Within r2SCAN+D3(BJ), neutral V_S (next to 1 Mo and 2 Ta) in orthorhombic Ta₂WMoS₈ (space group Pmm2, orthorhombic) (24 atoms per supercell, pure elements as reference) is found to have a formation energy of 3.3 eV.
Neutral Bᵢ in hexagonal Ta₂Nb₃N₅ (space group P6̄m2, hexagonal) (40 atoms per supercell, pure elements as reference) was studied in DFT-PBE (remark: doubtful: it includes the strain energy of another functional's geometry), where its formation energy equals 5.4 eV.
Within DFT-PBE, neutral Pt_Si in tetragonal PtPdSi (space group I4̄m2, tetragonal) (24-atom supercell at +3% equibiaxial strain parallel to (001), pure elements as reservoirs) (remark: doubtful: it includes the strain energy of another functional's geometry) is found to have a formation energy of 3.2 eV.
Within PBEsol+D3, a neutral In vacancy in InGaAl2O6 (space group R3) (40-atom cell, from the pure elements) (remark: doubtful: it includes the strain energy of another functional's geometry) is found to have a formation energy of 8.4 eV.
Neutral Srᵢ in PbSb2O6-type SrSb₂O₆ (space group P3̄1m, trigonal) (27 atoms per supercell, pure elements as reference) was studied in PW91 (remark: doubtful: it includes the strain energy of another functional's geometry), where its formation energy equals -0.3 eV.
Neutral V_O (4-fold site) in tetragonal Hf₂ZrTiO₈ (space group I4̄, tetragonal) (24 atoms per supercell, pure elements as reference) was studied in revTPSS (remark: doubtful: it includes the strain energy of another functional's geometry), where its formation energy equals 5.5 eV.
Within DFT-PBE, neutral Cuᵢ in trigonal SrCeO₃ (space group P3m1, trigonal) (45-atom supercell, -1.5% in-plane biaxial strain, (0001)-oriented in the ordered crystal's frame, pure-element reservoirs) is found to have a formation energy of 2.4 eV.
Within MACE-MPA-0 (machine-learned potential), a neutral Zn vacancy (next to 3 S and 1 Se) in Zn2SSe (space group R3m) (28-atom cell, from the pure elements) is found to have a formation energy of 2.9 eV.
Neutral Mo_W (next to 6 S) in trigonal W₂Mo₂S₇Te (space group P3m1, trigonal) (36 atoms per supercell, pure elements as reference) was studied in optB88-vdW (remark: doubtful: it includes the strain energy of another functional's geometry), where its formation energy equals -0.1 eV.
Within DFT-PBE, neutral V_Si in gamma-Mg₂SiO₄ (56 atoms per supercell, pure elements as reference) is found to have a formation energy of 15.7 eV.
Within MACE-MPA-0 (machine-learned potential), neutral Ga_Al in rhombohedral AlGaO₃ (space group R3c, rhombohedral) (40 atoms per supercell, pure elements as reference) is found to have a formation energy of 3.0 eV.
Neutral Hgᵢ in tetragonal CdHgTe₂ (space group P4̄m2, tetragonal) (32 atoms per supercell, pure elements as reference) was studied in PBE+D3 (remark: doubtful: it includes the strain energy of another functional's geometry), where its formation energy equals 1.6 eV.
Within SevenNet-l3i5 (machine-learned potential), neutral Inᵢ in rhombohedral In₃GaO₆ (space group R3, rhombohedral) (40 atoms per supercell, pure elements as reference) is found to have a formation energy of 4.7 eV.
Within DFT-PBEsol, neutral Clᵢ in cubic MgAg₆Cl₈ (space group Fm3̄m, cubic) (30 atoms per supercell, pure elements as reference) is found to have a formation energy of 0.9 eV.
A neutral Te-on-Sb antisite (site 2 of 2) in GeSb2SeTe3 (space group R3m) (28-atom cell, from the pure elements) was studied in DFT (r2SCAN) (remark: doubtful: it includes the strain energy of another functional's geometry), where its formation energy equals 0.0 eV.
A neutral B vacancy in Ti4BNS2 (space group P-3m1) (32-atom cell, from the pure elements) was studied in PET-OMAD-S (machine-learned potential), where its formation energy equals 1.5 eV.